{"compound": "Bi2Si3O9(0001) surface", "space_group": "P63/m, no. 176", "method": "r²SCAN+rVV10", "electron affinity (semilocal DFT) [eV]": 0.47, "ionisation potential from a semi-local functional [eV]": 4.68}
{"compound": "V3CrIr4", "space_group": "P4/mmm, no. 123", "method": "r²SCAN", "V/N [A^3/atom]": 13.7}
{"compound": "BaPd2P4", "space_group": "I4/mmm, no. 139", "method": "r²SCAN", "G-modulus [GPa]": 37, "elastic modulus (E) [GPa]": 99}
{"compound": "LaSnBi(001) surface", "space_group": "P4/nmm, no. 129", "method": "r²SCAN+rVV10", "work function [eV]": 3.81}